Calculated properties

r²SCAN+rVV10 gives SrSnS2 (space group R-3m) a D_calc of 4.30 g/cm³, a formation energy with respect to competing phases of 101 meV per atom and an E_coh per atom of 4.30 eV per atom.
r²SCAN+rVV10 gives ThFe2Co2Si2P10 (space group C2/m) a volume per atom of 13.9 Å3/atom.
r2SCAN meta-GGA gives CuMo3S4 (space group P-1) a D_calc of 5.82 g/cm³, a formation energy with respect to competing phases of 24 meV per atom, an E_coh per atom of 4.78 eV per atom and a D(EF) of 0.61 per eV per atom. As measured, CuMo3S4 (rhombohedral Chevrel phase, R-3) has a density of 5.82 g/cm³.
r2SCAN meta-GGA predicts that Sc2Hf8Sn2N9 (space group P4/mmm, No. 123) has a modulus of rigidity of 94 GPa and a tensile modulus of 241 GPa.
r²SCAN+rVV10 gives BaY4Ga4 (space group Pmmn, No. 59) a bulk modulus B0 of 42 GPa.
HSE06 hybrid DFT predicts that Ba3Ru2O9 (space group Cmcm, No. 63) has a calculated Eg (direct) of 0.93 eV.
RPBE gives a La2PbBi(001) slab (space group Pmmn, No. 59) (remark: on the La side of (001), next to La and Pb, at a higher saddle than the lowest, with the bond at 2.09 Å) a RPBE energy of the N2 dissociation transition state relative to the gas-phase molecule and clean surface of 1.25 eV.
r²SCAN+rVV10 predicts that Y4TaN5 (space group I4, No. 79) has a volume per atom of 13.6 Å3/atom.